DFT results

HSE06 on r2SCAN+rVV10 geometries predicts that antipolar orthorhombic (Pbca) Hf0.5Zr0.5O2 doped with 3.12 cat.% Ba, charge-compensated by oxygen vacancies on 1.56% of the O sites (stress-free, one quasi-random Zr16Hf15BaO63 cell) (remark: not checked against measurements) has a calculated band gap E_g (counting any defect levels) of 5.56 eV.
PBEsol gives zinc blende ZnO with Ti on 2.08% of the cation sites and compensating vacancies on 2.08% of the cation sites (stress-free, one quasi-random Zn46TiO48 cell) (remark: the same calculation in HSE06 missed its lab check) a calculated band gap E_g (counting any defect levels) of 0.59 eV.
r²SCAN predicts that zinc blende AlN co-doped with 4.17% Mg and 4.17% Sn on the cation sites (stress-free, one quasi-random Al44Mg2Sn2N48 cell) (remark: the same calculation in HSE06 missed its lab check) has a calculated band gap E_g (counting any defect levels) of 2.89 eV.
r2SCAN+rVV10 predicts that Ca and Si co-doped wurtzite AlN (16.7% and 16.7% of cation sites, respectively) (stress-free, one quasi-random Al32Ca8Si8N48 cell) (remark: the same calculation in HSE06 missed its lab check) has a calculated band gap E_g (counting any defect levels) of 2.91 eV.
HSE06 on r2SCAN+rVV10 geometries predicts that polar orthorhombic (Pca21) HfO2 with Mg on 3.12% of the cation sites and compensating vacancies on 1.56% of the O sites (clamped to the polar phase's (111) plane at +3% biaxial strain, in its own lowest orientation, one quasi-random Hf31MgO63 cell) (remark: not checked against measurements) has a calculated band gap E_g (counting any defect levels) of 5.41 eV.
LDA gives h-BN-like GaN with 8.33% Sc substitution on the cation sublattice, layers constrained to be planar (clamped to the wurtzite phase's (0001) plane at +2% biaxial strain, one quasi-random Ga44Sc4N48 cell) (remark: the same calculation in HSE06 missed its lab check) a calculated band gap E_g (counting any defect levels) of 1.94 eV.
HSE06 predicts that polar Pca2₁ ZrO2 with cation-site Nb and anion-site N fractions of 12.5% and 6.25% respectively (stress-free, one quasi-random Zr28Nb4O60N4 cell) (remark: not checked against measurements) has a calculated band gap E_g (counting any defect levels) of 4.01 eV.
DD-PBE0 on r2SCAN+rVV10 geometries predicts that anatase-phase TiO2 in which 1 Be and 2 Ta replace Ti atoms in a cell of 16 formula units (lowest arrangement found, stress-free, space group P1) (remark: not checked against measurements) has a calculated band gap E_g of 3.61 eV.